Calculated properties

We ran DFT-HSE06 on Li5Ni3Ti2O10 (space group P-1) and found that its largest absolute integrated magnetization in any Ni atomic sphere is 1.66 μB and its largest absolute integrated magnetization in any O atomic sphere is 0.15 μB.
We ran DFT-HSE06 on Ca2Ti6O11N2 (space group Cm) and found that its computed min. direct gap is 3.24 eV and its computed SOC-corrected band gap is 2.95 eV.
We ran r2SCAN+U shifted to the HSE06 gap on TiVO4 (space group C2/m) and found that its refractive index n at 26° from [100] (λ = 589 nm) is 2.29, its b-axis refractive index at 589 nm is 2.31 and its index of refraction at 589 nm for light polarized 43° from the c-axis is 2.41.
When La2RhIrGe2 (space group Pmc21) is calculated with DFT-r2SCAN, the Im ε_inter at ħω = 3 eV is 11 and the Im ε_inter at ħω = 5 eV is 11.
When C4H4O6Pb (space group P212121) is calculated with r2SCAN+rVV10, the B/G ratio is 1.80, the longitudinal wave velocity is 4.01 km/s, the transverse acoustic velocity is 2.26 km/s, the mean sound speed is 2.52 km/s, the Debye temperature (Θ_D) is 353 K and the κ_L,min is 1.1 W m-1 K-1.
When PtSbS4 (space group C2/m) is calculated with r2SCAN+rVV10, the Im ε_inter at ħω = 0.5 eV is 4.9, the Im ε_inter at ħω = 0.75 eV is 7.2, the Im ε_inter at ħω = 1 eV is 5.0, the Im ε_inter at ħω = 1.25 eV is 3.0, the Im ε_inter at ħω = 1.5 eV is 2.1 and the Im ε_inter at ħω = 2 eV is 4.7.
When 1212-type TlBa2YCu2O7 is calculated with r2SCAN shifted to the HSE06 gap, the RI (long-wavelength limit) is 2.34, the ε_∞ is 5.46, the index of refraction n for 589 nm light is 2.56, the Δn(λ → ∞) is 0.224, the birefringence Δn at 589 nm is 0.414 and the direct absorption onset at α = 1 μm⁻¹ is 2.65 eV.
We ran DFT-r2SCAN on BaMgZn2Si2 (space group P-3m1) and found that its Ba 5d PDOS at E_F (states/eV/Ba atom) is 0.25, its Zn 3d PDOS at E_F (states/eV/Zn atom) is 0.010 and its Si 3p PDOS at E_F (states/eV/Si atom) is 0.24.